Simulation summary

At the Eliashberg theory (on r2SCAN's linear response, with PBEsol's spin-orbit correction) level, PbTl$_{2}$ (space group No. 164) (spin-orbit: if heavy) shows a coherence length without defects in r2SCAN, with any correction for spin-orbit coupling of 146 nm, a spread of the superconducting gap over the Fermi surface in r2SCAN, with any correction for spin-orbit coupling of 44 % and a product of λ and the phonons' mean square energy in r2SCAN, with any correction for spin-orbit coupling of 27 meV².

At the Eliashberg theory (on r2SCAN's linear response, with PBEsol's spin-orbit correction) level, hexagonal Laves phase Ir$_{3}$Mg$_{2}$Si (spin-orbit: if heavy) shows a coherence length without defects in r2SCAN, with any correction for spin-orbit coupling of 10 nm, a spread of the superconducting gap over the Fermi surface in r2SCAN, with any correction for spin-orbit coupling of 44 % and a product of λ and the phonons' mean square energy in r2SCAN, with any correction for spin-orbit coupling of 228 meV².

According to Eliashberg theory (on r2SCAN's linear response, with PBEsol's spin-orbit correction), SrSn4 (space group Cmcm) has a coherence length without defects in r2SCAN, with any correction for spin-orbit coupling of 68 nm, a product of λ and the phonons' mean square energy in r2SCAN, with any correction for spin-orbit coupling of 84 meV² and a logarithmic mean energy of the phonons that couple of 7.2 meV.

According to Eliashberg theory (on r2SCAN's linear response, with PBEsol's spin-orbit correction), TaTi$_{4}$N$_{5}$ (space group No. 160) has a coherence length without defects in r2SCAN, with any correction for spin-orbit coupling of 76 nm, a product of λ and the phonons' mean square energy in r2SCAN, with any correction for spin-orbit coupling of 1029 meV² and a logarithmic mean energy of the phonons that couple in r2SCAN, with any correction for spin-orbit coupling of 34.9 meV.

According to Eliashberg theory (on r2SCAN's linear response, with PBEsol's spin-orbit correction), CuSiTe$_{2}$ (space group No. 156) (spin-orbit: if heavy) has a coherence length without defects in r2SCAN, with any correction for spin-orbit coupling of 765 nm and a product of λ and the phonons' mean square energy in r2SCAN, with any correction for spin-orbit coupling of 119 meV².

At the Eliashberg theory (on r2SCAN's linear response, with PBEsol's spin-orbit correction) level, Ir$_{2}$BaAs$_{2}$ (space group No. 139) (spin-orbit: if heavy) shows a coherence length without defects in r2SCAN, with any correction for spin-orbit coupling of 133 nm, a spread of the superconducting gap over the Fermi surface in r2SCAN, with any correction for spin-orbit coupling of 35 % and a product of λ and the phonons' mean square energy in r2SCAN, with any correction for spin-orbit coupling of 139 meV².

At the Eliashberg theory (on r2SCAN's linear response, with PBEsol's spin-orbit correction) level, Pb$_{5}$Ca (space group No. 65) (spin-orbit: if heavy) shows a coherence length without defects in r2SCAN, with any correction for spin-orbit coupling of 40 nm, a spread of the superconducting gap over the Fermi surface in r2SCAN, with any correction for spin-orbit coupling of 16 % and a product of λ and the phonons' mean square energy in r2SCAN, with any correction for spin-orbit coupling of 47 meV².

According to Eliashberg theory (on r2SCAN's linear response, with PBEsol's spin-orbit correction), Zn$_{2}$Ir$_{6}$B (space group No. 225) (spin-orbit: if heavy) has a coherence length without defects in r2SCAN, with any correction for spin-orbit coupling of 31 nm, a spread of the superconducting gap over the Fermi surface in r2SCAN, with any correction for spin-orbit coupling of 43 % and a product of λ and the phonons' mean square energy in r2SCAN, with any correction for spin-orbit coupling of 388 meV².

According to Eliashberg theory (on r2SCAN's linear response, with PBEsol's spin-orbit correction), NiAs-type PtSb (space group P63/mmc) (spin-orbit: if heavy) has a coherence length without defects in r2SCAN, with any correction for spin-orbit coupling of 313 nm, a spread of the superconducting gap over the Fermi surface in r2SCAN, with any correction for spin-orbit coupling of 78 % and a product of λ and the phonons' mean square energy in r2SCAN, with any correction for spin-orbit coupling of 70 meV².

At the Eliashberg theory (on r2SCAN's linear response, with PBEsol's spin-orbit correction) level, ZnW$_{2}$Nb$_{2}$Ti$_{2}$ (space group No. 139) (spin-orbit: if heavy) shows a coherence length without defects in r2SCAN, with any correction for spin-orbit coupling of 202 nm, a spread of the superconducting gap over the Fermi surface in r2SCAN, with any correction for spin-orbit coupling of 58 % and a product of λ and the phonons' mean square energy in r2SCAN, with any correction for spin-orbit coupling of 227 meV².

According to Eliashberg theory (on r2SCAN's linear response, with PBEsol's spin-orbit correction), WNb$_{3}$ (space group No. 51) has a coherence length without defects in r2SCAN, with any correction for spin-orbit coupling of 64 nm, a product of λ and the phonons' mean square energy in r2SCAN, with any correction for spin-orbit coupling of 277 meV² and a logarithmic mean energy of the phonons that couple in r2SCAN, with any correction for spin-orbit coupling of 14.0 meV.

According to Eliashberg theory (on r2SCAN's linear response, with PBEsol's spin-orbit correction), ordered Hf$_{0.5}$Ti$_{0.5}$N (space group No. 166) (spin-orbit: if heavy) has a coherence length without defects in r2SCAN, with any correction for spin-orbit coupling of 50 nm, a spread of the superconducting gap over the Fermi surface in r2SCAN, with any correction for spin-orbit coupling of 48 % and a product of λ and the phonons' mean square energy in r2SCAN, with any correction for spin-orbit coupling of 1081 meV².

At the Eliashberg theory (on r2SCAN's linear response, with PBEsol's spin-orbit correction) level, WTi$_{3}$C$_{4}$ (space group No. 12) (spin-orbit: if heavy) shows a coherence length without defects in r2SCAN, with any correction for spin-orbit coupling of 138 nm, a spread of the superconducting gap over the Fermi surface in r2SCAN, with any correction for spin-orbit coupling of 41 % and a product of λ and the phonons' mean square energy in r2SCAN, with any correction for spin-orbit coupling of 1262 meV².

At the Eliashberg theory (on r2SCAN's linear response, with PBEsol's spin-orbit correction) level, Au2Be (space group I4/mmm) (spin-orbit: if heavy) shows a coherence length without defects in r2SCAN, with any correction for spin-orbit coupling of 981 nm and a product of λ and the phonons' mean square energy in r2SCAN, with any correction for spin-orbit coupling of 221 meV².

According to Eliashberg theory (on r2SCAN's linear response, with PBEsol's spin-orbit correction), MoW$_{2}$Ti$_{2}$ScC$_{6}$ (space group No. 160) (spin-orbit: if heavy) has a coherence length without defects in r2SCAN, with any correction for spin-orbit coupling of 48 nm, a spread of the superconducting gap over the Fermi surface in r2SCAN, with any correction for spin-orbit coupling of 92 % and a product of λ and the phonons' mean square energy in r2SCAN, with any correction for spin-orbit coupling of 1024 meV².

According to Eliashberg theory (on r2SCAN's linear response, with PBEsol's spin-orbit correction), Sn$_{4}$Pd (space group No. 68) (spin-orbit: if heavy) has a coherence length without defects in r2SCAN, with any correction for spin-orbit coupling of 914 nm and a product of λ and the phonons' mean square energy of 57 meV².